1. ScSeF [P4/nmm]: DFT-PBEsol K0 112 GPa
2. Ag2GaTlO4 [P-3m1]: PET-MAD-S 1.6 (machine-learned potential) K0 122 GPa
3. LaIn3Cu4O8 [R-3m]: DFT-PBEsol K0 125 GPa
4. HgLi2I4 [P-42m]: DFT (LDA) K0 17 GPa
5. ordered Sn0.5Si0.5PbO4 [C2/m]: DFT-r2SCAN K0 181 GPa
6. Ti4PN2S [P-6m2]: DFT-PBEsol K0 207 GPa
7. Mo4WTa [Cmmm]: EAM (force field) K0 268 GPa
8. VCu2LiS4 [P-42m]: PET-OMat-S (machine-learned potential) K0 26 GPa
9. Ni2Ru3 [Cmmm]: DFT-r2SCAN K0 285 GPa
10. ordered Ba3Mo0.5W0.5O6 [R-3]: PET-OMat-S (machine-learned potential) K0 80 GPa
11. MnHgCl2 [C2/m]: DFT-HSE06 (remark: doubtful: it relaxed to a cell whose proportions differ from the given one's by over 8%) K0 6 GPa
12. BaAgIn2Ge [Imm2]: PET-OMat-S (machine-learned potential) K0 40 GPa